trigonal Ga2In2Sb3As (P3m1, No. 156), (0001) in-plane biaxial strain of -1.5% / PBEsol / electronic density of states near the Fermi level (within about 0.2 eV) 0.087 states/eV per atom / strain energy 4.368 meV/atom / average in-plane stress (tensile positive) -1.589 GPa
tetragonal LiCsCl2 (P4/nmm, No. 129) / HSE06@PBE / theoretical Eg^dir 6.702 eV
Ta5Pt (P2/m) / LDA / electronic density of states near the Fermi level (within about 0.4 eV) 0.848 states/eV per atom
Y2WMo (P4mm) / PET-OMat-S (machine-learned potential) (remark: without LO-TO splitting) / highest Γ-point phonon frequency 226 1/cm
tetragonal Mg2SrP2 (I4/mmm, No. 139) / PBEsol / C13 23.69 GPa / C33 81.82 GPa / C44 1.88 GPa / Poisson's ratio (Voigt–Reuss–Hill average) 0.365
monoclinic Ti3TaSi2Ge2 (Pm, No. 6) / r2SCAN / volume 15 Å^3/atom
rhombohedral Ga2Tl2Se3Te (R3m, No. 160), ε_biax = +2.4% in the (0001) plane, all other strains zero / r2SCAN+D3(BJ) / strain energy 8.927 meV/atom / average in-plane stress (tensile positive) 1.941 GPa
orthorhombic PtMg2O4 (Pbam, No. 55) / optB86b-vdW / ΔHf -2.0 eV/atom
monoclinic TeBr3 (Cm, No. 8) / r2SCAN+D3(BJ) (remark: without LO-TO splitting) / highest Γ-point phonon frequency 227 1/cm
triclinic NbTaAs2P2 (P-1, No. 2) / HSE06 / energy of mixing ΔE_mix (reference states: NbAsP and TaAsP, both in space group C2/m) -0.744 meV/atom
2H-CuYO2 / PBEsol (remark: doubtful) / κL,c(300 K) 19.57 W/(m·K)
Ba2Y2LiAg3 (I4mm) / r2SCAN+SOC / theoretical energy gap 0.0 eV